First-principles data

Within ωB97M-V//r2SCAN+rVV10, iodoethane adsorbed on methylated amorphous SiO2 with 2.8 × 10¹⁴ Si-CH3/cm² and 1.4 × 10¹⁴ OH/cm² (SiOCH model) (supercell area of 1.45 nm²) (remark: not checked against measurements; one patch of a glass that a learned potential made; the slab may have a lower form) is found to have an E_ads of the molecule (negative = bound) of -0.58 eV.
Within optB88-vdW//r2SCAN+rVV10, HfCl4 adsorbed on a full inhibitor layer of (dimethylamino)trimethylsilane (bound by SiMe3(NMe2) → SiC5H14N* + ½ H2; 2.0 per nm²), less one molecule per cell, on bare Cu(100) (1.01 nm² cell) (remark: not checked against measurements) is found to have an E_ads of the molecule (negative = bound) of -1.48 eV.
Within optB88-vdW//r2SCAN+rVV10, MoCl5 adsorbed on a full inhibitor layer of pyridine (bound by pyridine → C5H4N* + H*; 3.8 per nm²), less one molecule per cell, on bare C54-phase TiSi2(001) (supercell area of 1.57 nm²) (remark: not checked against measurements; includes a rearrangement of the surface; the slab has a lower form) is found to have an E_ads of the molecule (negative = bound) of -4.12 eV.
(cyclopentadienyl)tris(dimethylamido)hafnium adsorbed on a full inhibitor layer of butyl(dimethylamino)dimethylsilane (bound by SiMe2(nBu)(NMe2) → SiC8H20N* + ½ H2; 2.0 per nm²), less one molecule per cell, on bare W(110) (1.48 nm² cell) was studied in rev-vdW-DF2//r2SCAN+rVV10 (remark: not checked against measurements; it binds more strongly between the inhibitors), where its E_ads of the molecule (negative = bound) equals -0.82 eV.
Bis(tert-butylimido)bis(dimethylamido)molybdenum adsorbed on a full inhibitor layer of butylphosphonic acid (bound by BuPO3H2 → PC4H10O3* + ½ H2; 5.9 per nm²), less one molecule per cell, on Mo(110) (clean surface) (supercell area of 1.54 nm²) was studied in r2SCAN+rVV10 (remark: not checked against measurements; the reference layer relaxed to a lower form), where its E_ads of the molecule (negative = bound) equals -0.68 eV.
MoO2Cl2 adsorbed on a full inhibitor layer of benzenethiol (bound by PhSH + OH* → C6H5S* + H2O; 2.7 per nm²) on a-Al2O3 with an OH site density of 7.2 sites/nm² (supercell area of 1.11 nm²) was studied in r2SCAN+rVV10 (remark: not checked against measurements; one patch of a glass that a learned potential made; the slab has a lower form), where its E_ads of the molecule (negative = bound) equals -1.20 eV.
Butanethiol adsorbed on TiN(111) with NH adsorbed at full coverage in the would-be N positions of the next layer (supercell area of 0.93 nm²) was studied in r2SCAN+rVV10 (remark: not checked against measurements), where its E_ads of the molecule (negative = bound) equals -0.60 eV.
Within HSE06-D3(BJ)//r2SCAN+rVV10, aniline adsorbed on Mo native oxide, modeled as a-MoO3 with 4.1 OH/nm² (supercell area of 1.46 nm²) (remark: not checked against measurements; an electron probably moves on adsorption; one patch of a glass that a learned potential made; the adsorbed molecule is an ion) is found to have an E_ads of the molecule (negative = bound) of -1.36 eV.